Calculated properties

unpassivated Si(100) reconstructed into asymmetric dimers with p(2×2) periodicity, band of the N-C stretch of CH3 bonded to N (mixed with the rock of CH3 bonded to C; the lower in wavenumber of 2 such; 2 modes per cell) at the reacting site after the step Hf(NEtMe)4 → Hf(NEtMe)3* + NEtMe*, cell area 1.2 nm² by r2SCAN+rVV10 (remark: the product may have lower forms) → mean bond length ⟨r⟩ of the stretching bonds 1.468 Å, bond-parallel Cartesian force constant k∥ between the two bonded atoms 17.7 eV/Å², relative weight of the specified vibration in the band 31 %
α-cristobalite SiO₂(101) surface with 4.9 single silanol groups per nm², band of the Si-O stretch of O bonded to Hf and Si (mixed with the Hf-O stretch of O bonded to Hf and Si; one mode per cell) at the reacting site before the step O-HfCl3* + NH3 → O-HfCl2(NH2)* + HCl (earlier: HfCl4 binds at O-H and loses Cl as HCl), cell area 1.6 nm² by DFT-PBEsol → mean bond length ⟨r⟩ of the stretching bonds 1.629 Å